Calculated properties

## dissociation of adsorbed HI into adsorbed H and I on Mo(110) with 10.7 preadsorbed O atoms per nm², surface cell area 1.12 nm²
optB88-vdW//rev-vdW-DF2 results
remark: the same calculation in rev-vdW-DF2 missed its lab check on clean surfaces' barriers; the layer rearranges into a lower form than its reference; the layer has a lower arrangement that the search missed; the saddle is mainly another motion than the bond's breaking
reverse barrier referenced to the products adsorbed separately: 2.00 eV